Simulation summary

1. In6AlAs2Sb5 [Cm], neutral In vacancy (site 4 of 6), 42-atom cell: r2SCAN net spin magnetization integrated over the cell 1.022 μ_B, maximum site-projected spin moment 0.331 μ_B
2. (110) HfPdCu surface [I4mm], thickness t = 14.3 Å: r2SCAN+SOC (remark: doubtful: it includes the strain energy of another functional's geometry) surface energy σ 1.72 J m-2
3. (110) Ca₃ZrPd₄ surface [P4/mmm], thickness t = 4.8 Å: HSE06 calculated electronic band gap 0.00 eV
4. Sn₂BiSbSeS₄ [Cm]: PET-OMAD-S+D3(BJ) (machine-learned potential) compression modulus 49 GPa
5. ScAgS₂ [P3m1]: r2SCAN compression modulus 74 GPa
6. Li₂PbF₆ (lithium hexafluoroplumbate) [R3], Mg(Li) (site 1 of 2), 1 of 8 replaced: HSE06 (remark: doubtful: the run may have ended in a false, metastable or unconverged electronic or spin state) calculated largest energy gap near the Fermi level 4.698 eV
7. Nb2Mo3S7Se3, sheet: PBEsol (remark: doubtful: the average over energy may be far from the value at the Fermi level itself, and can even change the other way) density of electronic states g(E) within roughly 0.4 eV on either side of the Fermi level 0.347 states/eV per atom
8. Rb₂PdI₂Br₄ [I4/mmm], neutral I(Br), 36-site supercell: r2SCAN mean outward relaxation of the nearest neighbours around the defect 0.043 Å, maximum host-atom displacement 0.124 Å
9. CaNiRuGe₂ [I4̄m2], neutral Nᵢ, 25-atom simulation cell, with respect to the elemental phases: optPBE-vdW (remark: doubtful: it includes the strain energy of another functional's geometry) defect formation enthalpy ΔHf 0.74 eV
10. (001) Cu₂ZrTe₃ surface [C2/m], thickness t = 21.4 Å: LDA work function Φ 4.47 eV
11. 4H-barium ruthenate: r2SCAN unit-cell edge length a 5.733 Å, lattice parameter c 9.469 Å; vs measured: a = 5.729, c = 9.5 Å (4H)
12. CaTi2O4-type magnesium aluminate, As(O) (next to 4 Al), 1 of 40 replaced: vdW-DF-cx net spin magnetization integrated over the cell 1 μ_B, maximum site-projected spin moment 0.361 μ_B
13. ZnCu₃S₄ [P4̄3m]: LDA compression modulus 97 GPa
14. (100) Y₃Sc₂InN₆ surface [C2/m], thickness t = 5.0 Å: HSE12 CBM depth below vacuum 2.73 eV
15. FeIr₇ [I4/mmm], Co(Fe), 1 of 4 replaced: HSE06 density of electronic states g(E) within roughly 0.4 eV on either side of the Fermi level 0.579 states/eV per atom, spin polarization near the Fermi level -0.60 %, net spin magnetization integrated over the cell 1.754 μ_B, maximum site-projected spin moment 3.733 μ_B
16. (100) ordered Mn₂Ga₀.₅Al₀.₅ surface [Cmmm], thickness t = 3.9 Å: r2SCAN magnetic moment 2.35 μB per atom
17. ZnGeSe [P3m1]: vdW-DF3-opt2 density of electronic states g(E) within roughly 0.4 eV on either side of the Fermi level 0.353 states/eV per atom
18. (100) Au₃InSb₂ surface [I4/mmm], thickness t = 5.9 Å: PBEsol (remark: doubtful) density of electronic states g(E) within roughly 0.2 eV on either side of the Fermi level 0.556 states/eV per atom
19. (010) Sc₂InAl₂N₅ surface [Imm2], thickness t = 6.6 Å: r2SCAN+D3(BJ)-ATM (remark: doubtful: it includes the strain energy of another functional's geometry) surface energy σ 1.29 J m-2
20. (001) NiAuSn₃ surface [P2₁/c], thickness t = 8.4 Å: r2SCAN+rVV10 density of electronic states g(E) within roughly 0.2 eV on either side of the Fermi level 0.341 states/eV per atom
21. Li3LaAs2, (10-10) film, about 11 Å thick, with Cu for the outermost Li: HSE06 valence band maximum below the vacuum level 5.08 eV
22. Si2CGe [C2], (100) surface, 12.0 Å film: HSE06 calculated electronic band gap 0.70 eV
23. ordered Hf₀.₂₅Zr₀.₇₅O₂ [Cm], neutral V(Zr) (site 3 of 3), 36-site supercell: r2SCAN (remark: doubtful) calculated largest energy gap near the Fermi level 2.813 eV, calculated E_gap (HOMO-LUMO) 0.194 eV
24. TiPtGa [P6₃/mmc]: LDA density of electronic states g(E) within roughly 0.2 eV on either side of the Fermi level 0.629 states/eV per atom